Computed values

Crystal; Case; Functional; Remark; Result
a free-standing (-101) film of 5 cation layers cut from monoclinic (P21/c) HfO2; bare; one-shot HSE06 on r2SCAN+rVV10 orbitals and geometries; "not checked against measurements; the k-mesh can miss a band edge"; E_ea relative to the bulk conduction-band edge (mean of both sides) 2.12 eV
unsupported (100) nanosheet comprising 8 cationic layers of t-ZrO2 (P42/nmc); Miller indices referred to a 3.6 × 3.6 × 5.2 Å cell, 3 HF adsorbed per 37 Å² surface cell on each side; r2SCAN+rVV10; "not checked against measurements; it may have no barrier to the lower form; sensitive to the arrangement of H; only metastable; the k-mesh can miss a band edge"; "EA (bulk band edge, higher-vacuum-level surface) 3.27 eV; depth of the bulk conduction band minimum below vacuum on the lower-vacuum-level side 2.94 eV"
Pca2_1 Hf0.5Zr0.5O2 (101) slab in vacuum (8 cation layers); 3 H2O adsorbed for every 37 Å² of each face, alternately stacked Hf and Zr planes, polar direction parallel to c; r2SCAN+rVV10; "not checked against measurements; it may have no barrier to the lower form; sensitive to the arrangement of H; only metastable; the k-mesh can miss a band edge"; "E_vac − E_CBM(bulk) at the positive polar face 0.11 eV; electron affinity of the P− face measured from the bulk E_C 2.96 eV"
a free-standing (112) film of 6 cation layers cut from anatase (I41/amd) TiO2; with 1 HCl taken up on each face per 29 Å² cell; HSE06 on r2SCAN+rVV10 geometries; "not checked against measurements; sensitive to the arrangement of H; the k-mesh can miss a band edge"; E_ea relative to the bulk conduction-band edge (mean of both sides) 5.84 eV
free-standing rock-salt (Fm-3m) MgO(110) slab with 10 cation layers; 2×2 slab model with a 50 Å² cross section, 2 NH3 added to each of its two faces; one-shot HSE06 on r2SCAN+rVV10 orbitals and geometries; "not checked against measurements; sensitive to the arrangement of H; the k-mesh can miss a band edge"; E_ea relative to the bulk conduction-band edge (mean of both sides) -0.05 eV